DFT results

W-Mo compound W₆Mo [I4/mmm], (100) slab, 4.7 Å thick film by r2SCAN meta-GGA (remark: doubtful: the cells may differ in a second way, such as a distortion that only some of them made, so their differences needn't come from the stated change) => DOS near EF (about ±0.2 eV) 1.153 states/eV per atom
yttrium carbide (Y₃C), (11-20) surface slab, roughly 7 Å in thickness, outermost Y sites occupied by Lu by HISS+SOC => DOS near EF (about ±0.2 eV) 0.495 states/eV per atom
iron aluminum boride (Fe₃Al₂B₂) [Cmmm], (110) slab, 8.5 Å thick film by HSE06 hybrid DFT => DOS near EF (about ±0.2 eV) 0.212 states/eV per atom, degree of spin polarisation around EF 4.01 %, largest on-site spin moment 2.855 Bohr magnetons
yttrium manganese aluminum silicide (Y₃MnAl₃Si₂) [P-62m], (10-10) slab, 5.9 Å thick film by PBEsol+SOC (remark: not the ground state) => DOS near EF (about ±0.2 eV) 0.749 states/eV per atom, largest on-site spin moment 2.537 Bohr magnetons, largest orbital moment magnitude on any atom 0.029 Bohr magnetons
Y-Sc-Ir-Ni compound YScIrNi [F-43m], (110) slab, 6.9 Å thick film by HISS (remark: doubtful) => DOS near EF (about ±0.2 eV) 0.543 states/eV per atom
TaCoNiSi3 [R3m] by DFT-LDA => DOS near EF (about ±0.2 eV) 0.253 states/eV per atom
indium selenide (In₃Se) [R-3m], (10-10) slab, 5.7 Å thick film by DFT (PBEsol) => DOS near EF (about ±0.2 eV) 0.435 states/eV per atom
In-Cu-Au-Sn compound In₂CuAu₃Sn₃ [P3m1], (11-20) slab, 9.2 Å thick film by r2SCAN+SOC (remark: doubtful) => DOS near EF (about ±0.2 eV) 0.311 states/eV per atom
Hf3Si2 [P4/mbm], (101) surface, 6.4 Å film by rev-vdW-DF2 => DOS near EF (about ±0.2 eV) 0.859 states/eV per atom
Nb2Rh3Zn [P4/mmm], (110) surface, 8.1 Å film by HSE06 hybrid DFT => DOS near EF (about ±0.2 eV) 0.635 states/eV per atom
Hf-Ni-Cu-Al compound Hf₂NiCu₃Al₂ [P3m1], (11-20) slab, 8.3 Å thick film by vdW-DF => DOS near EF (about ±0.2 eV) 0.750 states/eV per atom
Ru₃PtGeSi₃ [P4mm], (110) slab, 8.5 Å thick film by r2SCAN meta-GGA (remark: doubtful) => DOS near EF (about ±0.2 eV) 0.357 states/eV per atom
palladium(II) sulfide [P6₃/mmc], (11-20) slab, 5.4 Å thick film by DFT (PBEsol) => DOS near EF (about ±0.2 eV) 0.587 states/eV per atom
Sc₃CAs [Cmcm], (100) slab, 3.5 Å thick film by r2SCAN+SOC => DOS near EF (about ±0.2 eV) 1.039 states/eV per atom
Ga₃NPSb [Imm2] by r2SCAN meta-GGA => DOS near EF (about ±0.2 eV) 0.174 states/eV per atom
tantalum molybdenum silicide (TaMoSi), (010) surface slab, ~12 Å thick ({100} of the parent tetragonal lattice), outermost Ta replaced by V by DFT (PBEsol) => DOS near EF (about ±0.2 eV) 0.834 states/eV per atom, degree of spin polarisation around EF 1.18 %, largest on-site spin moment 0.748 Bohr magnetons